Simulation summary

| crystal | space group | method | heat of formation [eV atom⁻¹] |
|---|---|---|---|
| RhCuZn6 | Pmm2, orthorhombic | r2SCAN | -0.22 |